FeMoO4Cl (P4/nmm), sheet, 2 layers
functional: HSE03
remark: not the ground state
VBM depth below vacuum: 9.00 eV

Hf2W10Mo9C21 (P31m), close pair
functional: r2SCAN
remark: doubtful
defect–defect interaction energy (negative if attractive): 0.140 eV

HfMoN (P4/nmm, tetragonal)
functional: MACE-MPA-0 (machine-learned potential)
E_f: -1.17 eV/atom

TiMo3C2N2 (P3m1, trigonal), point defect Si_C (next to 3 Mo and 3 Ti), 1/8 substitution
functional: HSE06
average DOS within approximately ±0.4 eV of the Fermi level: 0.220 states/eV per atom
spin polarization near E_F: -7.46 %
total spin magnetic moment of the cell: 4.448 Bohr magnetons
maximum atom-resolved spin moment: 0.557 Bohr magnetons

Ni3Ge (Pmmn)
functional: r2SCAN
atomic volume: 11.0 Å^3/atom

NiCu (C2/m, monoclinic), (001) surface, 3.8 Å thick film
functional: r2SCAN
remark: doubtful: it includes the strain energy of another functional's geometry
surface energy: 1.96 J/m^2

MnFeCoNi (P3m1, trigonal), (11-20) surface, 6.1 Å thick film
functional: PBEsol
remark: doubtful
shortest interatomic distance: 2.279 angstrom

OsBiSe (P2_1/c, monoclinic), (010) surface, 16.0 Å thick film
functional: OFR2
remark: doubtful: it includes the strain energy of another functional's geometry
surface energy: 1.07 J/m^2

Sr3BiS4 (I4/mmm, tetragonal), (100) surface, 6.0 Å thick film
functional: r2SCAN+SOC
remark: doubtful: it includes the strain energy of another functional's geometry
surface energy: 0.42 J/m^2

BaSn2O3 (C2, monoclinic), neutral point defect V_Ba (4-fold site), 36-atom cell, chemical potentials of the pure elements
functional: LDA
remark: doubtful: it includes the strain energy of another functional's geometry
formation enthalpy: 7.49 eV

Rb3CrO8 (I-42m, tetragonal)
functional: r2SCAN+rVV10
maximum atom-resolved spin moment: 1.107 Bohr magnetons

ZrIr5P (P4/mmm, tetragonal), neutral point defect Ir_Zr, 28-atom cell, chemical potentials of the pure elements
functional: r2SCAN
formation enthalpy: 4.30 eV